{"formula": "InGaZnO₄ with an amorphous structure", "case": "In atom (bonded to 6 O; 3.24 Å from the defect) at interstitial H (charge -1; as a hydroxyl; nearest metals Zn at 2.3 Å, Ga at 2.5 Å, Zn at 2.8 Å, Ga at 2.9 Å and Ga at 3.2 Å)", "xc": "HSE06 on r²SCAN geometries", "remark": "such values missed their lab check, which had only other elements; a learned potential made the glass; it may ionize in a larger cell; metals trap two of the electrons, and in HSE06 such forms are almost never as stable as charge +1; includes a lasting rearrangement of the glass", "quadrupole coupling C_Q of ¹¹⁵In [MHz]": 243}